| Formula | Symmetry | Case | Functional | Wire-grid polarizer extinction ratio at 450 nm [dB] | Wire grid polarizer transmission (450 nm) [%] |
|---|---|---|---|---|---|
| HfGe | Cmcm | gap: HSE06, wavelength: 450, period: 100, width: 30, height: 150 | Meep, on r2SCAN | 26.1 | 75 |